DFT results

| formula | space group | case | experiment | functional | remark | result |
|---|---|---|---|---|---|---|
| MgCd3Sn2O8 | Pm | - | - | DFT-HSE06 | - | calculated largest energy gap near the Fermi level 2.568 eV; calculated E_gap (HOMO-LUMO) 2.568 eV |
| SnTiF6 | C2/c | - | - | DFT-HSE06 | - | calculated largest energy gap near the Fermi level 4.083 eV; calculated E_gap (HOMO-LUMO) 4.083 eV |
| PbCd3Se2Te2 | Cm | Cl substituting for Se (4-fold site), 1 in 8 | - | DFT-HSE06 | - | calculated largest energy gap near the Fermi level 1.459 eV; calculated E_gap (HOMO-LUMO) 0.000 eV |
| CaP4 | P2_1/c | - | - | LMBJ | - | calculated largest energy gap near the Fermi level 1.101 eV; calculated E_gap (HOMO-LUMO) 1.101 eV |
| PNF2 | Cmc21 | Ge substituting for N, 1 in 8 | - | r²SCAN+D3(BJ) | doubtful | calculated largest energy gap near the Fermi level 1.778 eV |
| rubidium hydrogen selenate | P1 | F incorporated on the O sublattice (site 5 of 12), 4.17% F doping | - | WC | - | calculated largest energy gap near the Fermi level 2.746 eV; calculated E_gap (HOMO-LUMO) 0.777 eV |
| H3GaNF3 | C2 | - | - | vdW-DF3-opt1 | - | calculated largest energy gap near the Fermi level 5.340 eV; calculated E_gap (HOMO-LUMO) 5.340 eV |
| tribarium tungstate | C2/m | Rb incorporated on the Ba sublattice (5-fold site), sublattice concentration 1/12 | - | DFT-r2SCAN | - | calculated largest energy gap near the Fermi level 3.120 eV; calculated E_gap (HOMO-LUMO) 0.000 eV |
| CoAlCl6 | - | neutral Cl vacancy in a sheet, 32-atom cell | - | DFT-HSE06 | doubtful: the cells may be in different spin or electronic states, so their differences needn't come from the stated change | calculated largest energy gap near the Fermi level 0.892 eV; calculated E_gap (HOMO-LUMO) 0.892 eV; net spin magnetic moment per cell 13 μB; maximum spin magnetic moment on a single atom 3.058 μB |
| Zr2TiSiO8 | Cmm2 | Nb incorporated on the Ti sublattice, sublattice concentration 1/4 | - | r²SCAN+D3(BJ)-ATM | - | calculated largest energy gap near the Fermi level 1.758 eV; calculated E_gap (HOMO-LUMO) 0.684 eV |
| ditantalum pentoxide | Pmmn | - | Ta2O5 (phase not stated): band gap = 4.0 eV (approximate) | r²SCAN+D3(BJ)-ATM | - | calculated largest energy gap near the Fermi level 2.859 eV; calculated E_gap (HOMO-LUMO) 2.859 eV |
| CaMgAsO4F | C2/c | P substituting for O (3-fold site), 12.5% P | - | evGW@r²SCAN | doubtful | calculated largest energy gap near the Fermi level 3.176 eV |
| SnSiO3 | R-3 | - | - | DD-RSH-CAM | - | calculated largest energy gap near the Fermi level 3.930 eV; calculated E_gap (HOMO-LUMO) 3.930 eV |
| CuGaCl2I2 | P1 | neutral I vacancy (site 2 of 2), cell size N_atoms = 36 | - | DFT (LDA) | doubtful | calculated largest energy gap near the Fermi level 0.894 eV |
| Y3ScO6 | R-3 | - | - | DFT-HSE06 | - | calculated largest energy gap near the Fermi level 6.228 eV; calculated E_gap (HOMO-LUMO) 6.228 eV |
| stannic sulfide | Fd-3m | Mo incorporated on the Sn sublattice, sublattice concentration 1/16 | SnS2 (P-3m1): band gap = 2.28 eV (single crystal, p-type, halogen-free vapor transport, 5% excess sulfur) | DFT-HSE06 | - | calculated largest energy gap near the Fermi level 1.122 eV; calculated E_gap (HOMO-LUMO) 1.122 eV; net spin magnetic moment per cell 2 μB; maximum spin magnetic moment on a single atom 1.504 μB |